Simulation summary

Calculations on an In atom (bonded to 5 O; to 6 O without the defect; 2.46 Å from the defect) at an O vacancy (charge +2; the missing O was bonded to 2 In and 1 Ga; nearest metals Ga at 2.4 Å, In at 2.5 Å, In at 2.5 Å, Ga at 3.0 Å and Zn at 3.1 Å) in amorphous InGaZnO4 with LAK on r2SCAN geometries (remark: such values missed their lab check, which had only other elements; a learned potential made the glass) yield a ¹¹⁵In quadrupolar coupling constant C_Q of 328 MHz.